DFT results

The 36 In atoms in amorphous InGaZnO_x (In/Ga/Zn molar ratio 3/2/1) (defect-free, melt-quenched sample 2) was studied in HSE06 on r2SCAN geometries (remark: such values missed their lab check, which had only other elements; a learned potential made the glass), where its average absolute nuclear quadrupole coupling constant C_Q of ¹¹⁵In across all sites equals 224 MHz, its average magnitude of C_Q(¹¹⁵In) for the 16 In atoms bonded to 5 O equals 222 MHz and its average magnitude of C_Q(¹¹⁵In) for the 18 In atoms bonded to 6 O equals 217 MHz. Within LAK on r2SCAN geometries, amorphous In-Ga-Zn oxide (In:Ga:Zn = 5:1:6) (defect-free) (remark: such values missed their lab check, which had only other elements; a learned potential made the glass) is found to have a mean absolute C_Q(¹¹⁵In), avg. of 4 quenched samples of 196 MHz, a lowest per-sample mean magnitude of the ¹¹⁵In nuclear quadrupole coupling constant C_Q across 4 quenched samples of 181 MHz, a mean ¹¹⁵In NQCC magnitude (C_Q, highest of 4 quenched configurations) of 218 MHz and a scatter (1σ) of the mean size of the quadrupole coupling C_Q of ¹¹⁵In (over 4 quenched samples) of 17 MHz. The 72 In atoms in amorphous form of In2O3 (defect-free, melt-quenched sample 3) was studied in r2SCAN with semicore states (remark: such values missed their lab check, which had only other elements; a learned potential made the glass), where its average absolute nuclear quadrupole coupling constant C_Q of ¹¹⁵In across all sites equals 214 MHz, its average magnitude of C_Q(¹¹⁵In) for the 3 In atoms bonded to 4 O equals 259 MHz, its average magnitude of C_Q(¹¹⁵In) for the 33 In atoms bonded to 5 O equals 215 MHz and its average magnitude of C_Q(¹¹⁵In) for the 36 In atoms bonded to 6 O equals 209 MHz. The 12 In atoms in a-InZnO (In:Zn = 1:5) (defect-free, melt-quenched sample 1) was studied in r2SCAN with semicore states (remark: such values missed their lab check, which had only other elements; a learned potential made the glass), where its average absolute nuclear quadrupole coupling constant C_Q of ¹¹⁵In across all sites equals 211 MHz, its average magnitude of C_Q(¹¹⁵In) for the 8 In atoms bonded to 5 O equals 227 MHz and its average magnitude of C_Q(¹¹⁵In) for the 4 In atoms bonded to 6 O equals 179 MHz. The 36 In atoms in a-InGaO (In:Ga = 1:1) (defect-free, melt-quenched sample 1) was studied in r2SCAN with semicore states (remark: such values missed their lab check, which had only other elements; a learned potential made the glass), where its average absolute nuclear quadrupole coupling constant C_Q of ¹¹⁵In across all sites equals 232 MHz, its average magnitude of C_Q(¹¹⁵In) for the 13 In atoms bonded to 5 O equals 256 MHz and its average magnitude of C_Q(¹¹⁵In) for the 20 In atoms bonded to 6 O equals 216 MHz. The 36 In atoms in amorphous InGaZnO_x (In/Ga/Zn molar ratio 2/1/1) (defect-free, melt-quenched sample 3) was studied in r2SCAN meta-GGA (remark: such values missed their lab check, which had only other elements; a learned potential made the glass), where its average absolute nuclear quadrupole coupling constant C_Q of ¹¹⁵In across all sites equals 201 MHz, its average magnitude of C_Q(¹¹⁵In) for the 15 In atoms bonded to 5 O equals 212 MHz and its average magnitude of C_Q(¹¹⁵In) for the 20 In atoms bonded to 6 O equals 189 MHz. Within r2SCAN meta-GGA, the 28 In atoms in amorphous InGaZnO_x (In/Ga/Zn molar ratio 2/1/2) (defect-free, melt-quenched sample 2) (remark: such values missed their lab check, which had only other elements; a learned potential made the glass) is found to have an average absolute nuclear quadrupole coupling constant C_Q of ¹¹⁵In across all sites of 203 MHz, an average magnitude of C_Q(¹¹⁵In) for the 9 In atoms bonded to 5 O of 192 MHz and an average magnitude of C_Q(¹¹⁵In) for the 17 In atoms bonded to 6 O of 201 MHz. The 24 In atoms in amorphous InGaZnO4 (cooled at 270 K/ps) (defect-free, quenched sample 8) was studied in HSE06 on r2SCAN geometries (remark: such values missed their lab check, which had only other elements; a learned potential made the glass), where its average absolute nuclear quadrupole coupling constant C_Q of ¹¹⁵In across all sites equals 211 MHz, its average magnitude of C_Q(¹¹⁵In) for the 15 In atoms bonded to 5 O equals 224 MHz and its average magnitude of C_Q(¹¹⁵In) for the 9 In atoms bonded to 6 O equals 191 MHz. Within r2SCAN meta-GGA, the 36 In atoms in amorphous InGaZnO_x (In/Ga/Zn molar ratio 3/1/2) (defect-free, melt-quenched sample 2) (remark: such values missed their lab check, which had only other elements; a learned potential made the glass) is found to have an average absolute nuclear quadrupole coupling constant C_Q of ¹¹⁵In across all sites of 193 MHz, an average magnitude of C_Q(¹¹⁵In) for the 17 In atoms bonded to 5 O of 222 MHz and an average magnitude of C_Q(¹¹⁵In) for the 18 In atoms bonded to 6 O of 165 MHz. The 28 In atoms in amorphous InGaZnO_x (In/Ga/Zn molar ratio 2/2/1) (defect-free, melt-quenched sample 2) was studied in r2SCAN with semicore states (remark: such values missed their lab check, which had only other elements; a learned potential made the glass), where its average absolute nuclear quadrupole coupling constant C_Q of ¹¹⁵In across all sites equals 227 MHz, its average magnitude of C_Q(¹¹⁵In) for the 14 In atoms bonded to 5 O equals 233 MHz and its average magnitude of C_Q(¹¹⁵In) for the 11 In atoms bonded to 6 O equals 207 MHz. The 24 In atoms in a-InGaO (In:Ga = 1:2) (defect-free, melt-quenched sample 2) was studied in r2SCAN with semicore states (remark: such values missed their lab check, which had only other elements; a learned potential made the glass), where its average absolute nuclear quadrupole coupling constant C_Q of ¹¹⁵In across all sites equals 234 MHz, its average magnitude of C_Q(¹¹⁵In) for the 14 In atoms bonded to 5 O equals 257 MHz and its average magnitude of C_Q(¹¹⁵In) for the 10 In atoms bonded to 6 O equals 201 MHz. Within r2SCAN with semicore states, the 48 In atoms in a-InZnO (In:Zn = 2:1) (defect-free, melt-quenched sample 2) (remark: such values missed their lab check, which had only other elements; a learned potential made the glass) is found to have an average absolute nuclear quadrupole coupling constant C_Q of ¹¹⁵In across all sites of 206 MHz, an average magnitude of C_Q(¹¹⁵In) for the 20 In atoms bonded to 5 O of 205 MHz and an average magnitude of C_Q(¹¹⁵In) for the 27 In atoms bonded to 6 O of 206 MHz.